Compound	Case	Functional	Remark	Transition level above valence band of amorphous Hf0.5Zr0.5O2 (+1/-1) [eV]
interstitial hydrogen near the interface between amorphous Hf0.5Zr0.5O2 and the underlying amorphous SiO2	within amorphous Hf0.5Zr0.5O2, 4.5 Å off interface 1, attached to 1 O in charge state q = +2, to 1 Hf and 1 Zr in charge state q = -2	HISS	one site in one model; its depth differs with its charge; the same calculation in HSE06 missed its lab check	4.56